Calculated properties

Formula; Space group; Case; Method; Remark; Result
Nb₄W₂RuCu; R3̄m, no. 166; Ta on the W site (Ta_W), 1 in 8; r2SCAN+SOC; doubtful: it includes the strain energy of another functional's geometry; substitution energy 0.07 eV
Ba₂VO₄(001) slab; I4/mmm, no. 139; 6.6 Å film; sX-LDA; doubtful: this k-mesh is coarse for a metal; EA 0.89 eV
TiV₅Sn₂O₂; Amm2, no. 38; -; optPBE-vdW; -; DOS near EF (about ±0.4 eV) 0.782 states/eV per atom
LaAuAlGa₅; P4mm, no. 99; -; DFT-PBEsol; -; calculated electronic band gap 0.00 eV
VMoB₂; Pmc2₁, no. 26; -; DFT (LDA); doubtful: it includes the strain energy of another functional's geometry; formation enthalpy -0.72 eV atom⁻¹
TaMo3; Immm; -; optB88-vdW; -; DOS near EF (about ±0.4 eV) 0.526 states/eV per atom
Mg2ZrAgAuGa2; P2/m; -; LAK; -; "spectral reflectance at 589 nm 44.03 %; refractive index at 589 nm 3.114; refractive index at 193 nm 0.932; extinction coefficient k at 193 nm 1.917"
YAgSn(101̄0) slab; P6₃mc, no. 186; 4.0 Å film; DFT-r2SCAN; -; DOS near EF (about ±0.2 eV) 0.785 states/eV per atom
BiSO₃F(010) slab; P2₁/m, no. 11; 14.2 Å film; HSEsol+SOC; -; IP 7.20 eV
Rb₂LiCrI₆(101̄0) slab; P3̄m1, no. 164; 20.5 Å film; DFT-HSE06; -; calculated electronic band gap 2.00 eV
Y₆SbP₂Se₃; P1̄, no. 2; C on the P site (C_P), 1 in 6; DFT-r2SCAN; -; substitution energy 2.62 eV
VCrFeSi; F4̄3m, no. 216; -; DFT-r2SCAN; doubtful; "elastic stiffness c12 170.6 GPa; elastic stiffness c44 151.6 GPa; highest spin moment of any atom 1.171 μ_B; Poisson's ratio (Voigt–Reuss–Hill average) 0.270; longitudinal wave velocity of the polycrystalline aggregate 7.774 km/s; shear sound speed (polycrystalline) 4.362 km/s"
ZrBrCl; -; 2D form; HISS; -; "calculated widest gap in the density of states around EF 1.194 eV; calculated energy gap between occupied and unoccupied states 1.194 eV"
Ta₃Se₄(112̄0) slab; P6₃/m, no. 176; 10.0 Å film; BLYP; -; DOS near EF (about ±0.2 eV) 0.549 states/eV per atom
BaLaCuS2Se; Cmcm; neutral Ba vacancy, 36-atom cell, from the pure elements; r2SCAN+D3(BJ)-ATM; -; defect formation energy 6.69 eV
Co2AlGe; Fm-3m; neutral Ge-on-Al antisite, 32-atom cell, from the pure elements; PET-OMat-S (machine-learned potential); -; defect formation energy 1.26 eV
SnPt₃S₈; -; neutral Pt-on-S antisite defect (Pt_S) (site 1 of 4) in a sheet, 36-atom cell; HSE03+SOC; doubtful; IP 6.69 eV
CoNi₅; P2/m, no. 10; -; OFR2; -; magnetization M 0.82 μB per atom
Ta₂NbWRu₂; Cmmm, no. 65; -; HISS; -; DOS near EF (about ±0.2 eV) 0.306 states/eV per atom
Ir₄Ni(101̄1) slab; R3̄m, no. 166; 9.3 Å film; MS-B86bl; doubtful: it includes the strain energy of another functional's geometry; surface energy 3.10 J/m^2
RaBiSbO₆; C2, no. 5; -; DFT-r2SCAN; doubtful; direction-averaged hole mass mh (harmonic mean) 2.528 m_e
Sr₂MgIn₂(100) slab; P4/mbm, no. 127; 7.9 Å film; DFT-HSE06; -; calculated electronic band gap 0.00 eV
MgPbSnSe₃(112̄0) slab; P3m1, no. 156; 10.3 Å film; DFT-PBEsol; -; EA 3.95 eV
Rb₂CaCdF₆; Fm3̄m, no. 225; neutral interstitial Ca (Caᵢ), 40-atom cell; DFT-PBEsol; doubtful; "total magnetic moment per cell 0.245 μ_B; highest spin moment of any atom 0.016 μ_B"